With HSE06 hybrid DFT, we obtain for a (100) film of CuNb2O6 (about 11 Å thick (on the ordered crystal's own axes), with Se for the outermost O) a workfunction of 5.4 eV.
Calculations on the (110) surface of Fe5PtPdNi3 (P4mm) (7.3 Å film) with HSE06 hybrid DFT yield a workfunction of 4.4 eV.
Calculations on a (11-20)-oriented FeCo7 surface (P-6m2, No. 187) (6.1 Å slab) with HSE06 hybrid DFT yield a workfunction of 4.2 eV.
With vdW-DF-C09, we obtain for the (010) surface of Au6Ag5Sn (C2/m) (4.4 Å film) a workfunction of 4.5 eV.
With r2SCAN meta-GGA, we obtain for a (110) surface slab of V3W6Cr2 (thickness t ≈ 8 Å (ordered-cell indices), Mn substitution at the outermost Cr sites) (remark: doubtful) a workfunction of 4.6 eV.
With r2SCAN+SOC, we obtain for the (11-20) surface of WMoGe2 (P-6m2) (11.1 Å film) a workfunction of 4.5 eV.
With HSE06 hybrid DFT, we obtain for a (11-20)-oriented SrPtZn surface (P63/mmc, No. 194) (8.7 Å slab) (remark: doubtful) a workfunction of 3.1 eV.
Calculations on a (10-10)-oriented Au2Cu3In surface (P-62m, No. 189) (17.0 Å slab) with HSE03 yield a workfunction of 4.7 eV.
With r2SCAN+SOC, we obtain for a (11-20)-oriented Ti4GeC2Bi surface (P-6m2, No. 187) (4.7 Å slab) a workfunction of 3.8 eV.
With DFT (PBEsol), we obtain for the (110) surface of TiTaNbRu3 (P4mm) (8.6 Å film) a workfunction of 4.7 eV.
With HSE06 hybrid DFT, we obtain for the (100) surface of SrNiGe2 (Cmmm) (8.3 Å film) (remark: doubtful: the cells may differ in a second way, such as a distortion that only some of them made, so their differences needn't come from the stated change) a workfunction of 3.7 eV.
With r2SCAN+SOC, we obtain for a (100)-oriented V8Mo surface (I4/mmm, No. 139) (13.4 Å slab) a workfunction of 3.7 eV.
Calculations on the (010) surface of PdGaF6 (P-1) (11.2 Å film) with DFT (PBEsol) yield a workfunction of 8.8 eV.
With BEEF-vdW, we obtain for a (001)-oriented MgScGa surface (Pnma, No. 62) (16.6 Å slab) a workfunction of 4.0 eV.
With HISS+SOC, we obtain for a (001) film of Nb8Pd (about 14 Å thick ({110} on the underlying cubic axes)) a workfunction of 4.7 eV.
With SOGGA, we obtain for a (001) film of Co5Ni2 (about 11 Å thick ({210} on the underlying cubic axes), with Ru for the outermost Co) a workfunction of 4.3 eV.